Calculated properties

When the reaction Si-O + HBr → Si-Br + H-O of one molecule with one Si-O bond in OSG network (SiCOH) of composition Si30C10O55H30 with a third as many CH3 groups as silicon atoms (encounter complex before reaction at one typical 1.62 Å bond, first shell of attacked Si: 4 O, of departing O: 2 Si, angle at O 137°) is calculated with r2SCAN+rVV10 (remark: the glass is a bond-switching model), the d(Si–O) between the attacked and leaving atoms is 1.62 Å, the interatomic distance from the attacked Si center to the Br of the reacting molecule is 3.77 Å, the separation between the incoming molecule's Br and the transferred H is 1.44 Å and the distance between the leaving O and the transferred H is 2.55 Å.
When adsorbed Al(C2H5)3 splitting into adsorbed Al(C2H5)2 and adsorbed C2H5 on the Al-terminated (110) facet of Al3Ta, precovered with 5.0 C2H5 nm⁻² (A = 1.4 nm²) is calculated with harmonic transition-state theory on rev-vdW-DF2 (remark: this method missed its lab check on clean surfaces' barriers; it may split as it lands; the layer rearranges into a higher form than its reference, and a lower one may exist; no saddle, and the path may rise further; may be too fast, as any rise to the separated fragments isn't counted), the log10(kf/s⁻¹) at 200 °C is -11.9, the log10(kf/s⁻¹) at 300 °C is -8.4 and the log10(kf/s⁻¹) at 400 °C is -5.9.